DFT results

Crystal, Space group, System, Theory, Mean distance between the dopant and the closest atom [Å], Lattice volume change on a per-atom basis [%]
BiMg2AsO6, "Cmcm, #63", "P at the O position (3-fold site), 4.17% P-doped", DFT (r2SCAN), 2.189, 3.157
2H beta-CuCNS, -, "Br at the N position, 1/8 substitution", DFT (r2SCAN), 2.337, 1.803